First-principles data

Calculations on the (110) surface of TiNiAg [I4mm] (11.2 Å film) with MACE-MPA-0 (machine-learned potential) yield a surface energy of 1.41 J/m2. Calculations on the Cd₂Mg₂S₃Te(112̄0) surface [R3m] (10.5 Å thin film) with MACE-MPA-0 (machine-learned potential) yield a surface energy of 0.30 J/m2. With DFT (PBEsol), we obtain for the (101̄1) face of potassium trifluorostannate(II) [R3̄] (10.7 Å thin film) a surface energy of 0.26 J/m2. Calculations on the CoCu₅Y₆(001) surface [Immm] (7.2 Å thin film) with HSE06 hybrid DFT (remark: doubtful: it includes the strain energy of another functional's geometry) yield a surface energy of 1.13 J/m2.